Q: What does HSE06@PBE give for defect chalcopyrite ZnAl₂Se₄ (under uniaxial strain of -1% in the [001] direction)?
A: The theoretical minimum vertical band gap is 3.028 eV.
Experiment gives unstrained ZnAl2Se4 (I-4) a band gap of 3.68 eV (single crystal, 10 K, direct, from A exciton series limit, E||c, excitonic reflection spectra).